{"formula": "the (11-25)[1-100] symmetric tilt grain boundary in hcp Ru", "xc": "r²SCAN", "nearest-neighbor Ru-Ru distance (shortest) [angstrom]": 2.29}